Simulation summary

| crystal | system | functional | remark | log10 of an upper bound on the high-pressure rate constant in s⁻¹ at 200 °C | log10 of an upper bound on the high-pressure rate constant in s⁻¹ at 300 °C | log10 of an upper bound on the high-pressure rate constant in s⁻¹ at 400 °C |
|---|---|---|---|---|---|---|
| gas-phase reaction Co(triaz)3 → Co(triaz)2 + triaz | triaz: 1,3-diisopropyltriazenido | a collision-limit estimate on ωB97M(2)//PBE0-D3(BJ) | not checked against measurements; the functionals disagree widely; far from the other functionals; a ground state's spin is unsure | -6.6 | -1.0 | 3.0 |
| gas-phase reaction LaCl2(NH2) → LaCl2 + NH2 | - | a collision-limit estimate on ωB97M(2)//PBE0-D3(BJ) | not checked against measurements | -28.3 | -20.3 | -14.7 |
| gas-phase reaction Ti(NMe2)3(OH) → Ti(NMe2)2(OH) + NMe2 | - | a collision-limit estimate on CCSD(T)//PBE0-D3(BJ) | not checked against measurements | -17.4 | -10.9 | -6.3 |
| gas-phase reaction InCl2(NH2) → InCl2 + NH2 | - | a collision-limit estimate on CCSD(T)//PBE0-D3(BJ) | not checked against measurements | -13.9 | -8.4 | -4.5 |